Calculated properties

According to r2SCAN+rVV10, BaCaZn (P4/nmm) has a site moments (Zn) of 0.06 μB.